Calculated properties

[SevenNet-l3i5 (machine-learned potential)] YAsO (Cm, #8), sulfur-for-oxygen substitution, 1 in every 10 substituted (remark: doubtful): substitution energy = 4.11 eV
[MACE-MPA-0 (machine-learned potential)] B3 beryllium selenide, chromium-for-beryllium substitution, 1 in every 27 substituted: substitution energy = 2.04 eV
[LDA] In4Al2N5P (P3m1, #156), oxygen-for-nitrogen substitution (site 5 of 5), 1 in every 15 substituted (remark: doubtful: it includes the strain energy of another functional's geometry): substitution energy = -2.01 eV
[r²SCAN] Ag3NO3Se (R3c, #161), tin-for-nitrogen substitution, 1 in every 4 substituted: substitution energy = -0.26 eV
[GGA-PBEsol] CdHg2STe2 (Cm, #8), lithium-for-cadmium substitution, 1 in every 6 substituted: substitution energy = -0.44 eV
[r²SCAN] MoPt2-type WPt2, cadmium-for-tungsten substitution, 1 in every 9 substituted: substitution energy = 0.97 eV
[PET-OMat-S (machine-learned potential)] fcc gold, vanadium substitutional, 1 in every 27 substituted: substitution energy = 0.05 eV
[r2SCAN+rVV10] HfNb2Mo (P4/mmm, #123), lead-for-niobium substitution, 1 in every 16 substituted: substitution energy = 0.48 eV
[GGA-PBEsol] hcp Co (P63/mmc), Zr substituting for Co, 1 in 36: substitution energy = 0.18 eV
[OFR2] Li2Sn2Se3 (P-1, #2), magnesium-for-lithium substitution, 1 in every 10 substituted (remark: doubtful: it includes the strain energy of another functional's geometry): substitution energy = 0.63 eV
[PET-OMat-S (machine-learned potential)] SrAg2S2 (Fddd, #70), sodium-for-strontium substitution, 1 in every 6 substituted: substitution energy = 2.73 eV
[r²SCAN] Fe4Pt4Ni5 (P-1, #2), cobalt-for-nickel substitution (next to 4 Fe and 8 Ni), 1 in every 10 substituted (remark: doubtful: it includes the strain energy of another functional's geometry): substitution energy = 0.08 eV